r²SCAN gives C1 Si7 (Cm, no. 8) a cell length a of 17.45 Å, a lattice parameter b of 14.50 Å and a length of lattice vector c of 12.07 Å.